Calculated properties

According to r²SCAN on r²SCAN+rVV10 geometries, a surface Zr atom (bonded to 6 O, and to Cl of the adsorbate; 0.8 Å below the adsorbate-free surface's top heavy atom; one of 3 alike) beside the adsorbed product of the step SiCl3* → SiCl2* + Cl* (earlier: Si2Cl6 dissociates at its bond to SiCl3; SiCl3 = trichlorosilyl) on bare (-111) surface of monoclinic ZrO2 (adsorption density 0.75 nm⁻²) (remark: the product may have lower forms) has a ground-state q_Bader(Zr) of 2.63 e, a Bader charge of Zr with the core hole (hole charge included) of 2.67 e and an initial-state Zr 3d5/2 CLS range over like atoms (max − min) of 0.44 eV.